[HSE06 on r2SCAN geometries] amorphous In-Zn mixed oxide with a molar In-to-Zn ratio of 1:1, In atom (bonded to 5 O and 1 H; to 6 O without the defect; 1.95 Å from the defect) at an O vacancy holding two H (charge 0; as two H on metals; the missing O was bonded to 3 In; nearest metals In at 1.9 Å, In at 2.3 Å, In at 2.4 Å, Zn at 3.2 Å and Zn at 3.3 Å) (remark: such values missed their lab check, which had only other elements; a learned potential made the glass; includes a lasting rearrangement of the glass): ¹¹⁵In NQCC (C_Q) = 104 MHz
[rev-vdW-DF2] elementary step Ti(C₆H₆)* → Ti* + C₆H₆* on the N/Ti-terminated TiN(100) slab (remark: this method missed its lab check): activation energy from the adsorbed reactant = 1.85 eV
[r2SCAN + one-dimensional multiphonon theory with HSE06 coupling] monoclinic InGaZnO₄ in P2/m, No. 10, W-Hf pair (W_In–Hf_In), with cation order, pair on In (6×O, ⟨d⟩ = 2.19 Å) and In (6×O, ⟨d⟩ = 2.19 Å), m = 1 μB (q = +3), 2 μB (q = +2), metastable structure for q = +3 (remark: the pair isn't bound at some charges; the repulsion is overstated; such values missed their lab check badly, and real capture can be far faster): direct MPE hole capture cross section at room temperature (initial charge +2) = 7e-23 cm²
[HSE06] monoclinic Al₇BN₈ in Cm, No. 8, Cr-on-B substitution (Cr_B), atomically ordered alloy (remark: less sure for a partly filled d or f shell; the host's gap may be too narrow; this method missed its lab check): (+1/0) thermodynamic transition level above the valence band edge = 1.95 eV, (+1/0) thermodynamic transition level below the conduction band edge = 3.09 eV, (0/−1) thermodynamic transition level above the valence band edge = 2.98 eV, (0/−1) thermodynamic transition level below the conduction band edge = 2.07 eV
[r²SCAN] non-crystalline In–Ga–Zn oxide with [In]:[Ga]:[Zn] = 10:1:1, In atom (neighbours O at 2.06, 2.09, 2.13, 2.16 and 2.23 Å; nearest metal In at 3.20 Å; 2.72 Å from the defect) at interstitial H (charge +1; as a hydroxyl; nearest metals In at 2.7 Å, In at 2.7 Å, In at 2.7 Å, In at 3.2 Å and In at 3.2 Å) (remark: not checked against measurements; a learned potential made the glass; the structure isn't a minimum in HSE06; without the cell's charged background, about 0.2 eV higher per unit of positive charge; with the core hole its sign may differ): In 1s binding energy shift in the initial-state approximation, relative to the In mean in the pristine film = 0.28 eV, change in the atom's initial-state In 1s binding energy on introducing the defect = 0.44 eV
[rev-vdW-DF2] SiH₃N(CH₃)₂/CoSi₂(111) (Si termination, CH₂CHCH₂ precoverage 6.3 nm⁻²), 1.12 nm² of surface per periodic cell (remark: this method missed its lab check on clean surfaces; the surface itself rearranges; the search may have missed a lower arrangement of the layer): binding energy to the surface (negative if bound) = -0.40 eV
[r2SCAN + transition-state theory with a kT/h prefactor] O vacancy (V_O) near the interface in Al-doped HfO₂ on SiO₂ on Si(001), 0.8 Å into the amorphous SiO2 from interface 2, the first interface of SiO2 with HfO2, total charge +1, reaction: among the atoms of Si-H-Si, a step that breaks Si-H, O-Si and Hf-O and forms Si-Si, O-Hf, O-Hf, O-H, O-Hf and O-Al (remark: one path at one site in one model; a more direct path may be much lower; the start differs between HSE06 and r2SCAN; not checked against measurements): log10(k_forward [s⁻¹]), ZPE included, at 125 °C = -10.1, log10(k_forward [s⁻¹]), ZPE included, at 400 °C = -0.5
[HSE06] 4H-SiC in P63mc, Rh on Si's site, 4H polytype, charge -2, spin 3/2, on the hexagonal site of Si, about C3v symmetry, nucleus: Rh with 4 C at 2.07 to 2.09 Å, part of the defect and with the most spin (remark: transition-metal guests' couplings missed their lab check; the orbital term is left out, and may be large): isotropic hyperfine constant a_iso of rhodium-103 = 21.1 MHz, anisotropic ¹⁰³Rh hyperfine constant b (A∥ = a + 2b) = 0.50 MHz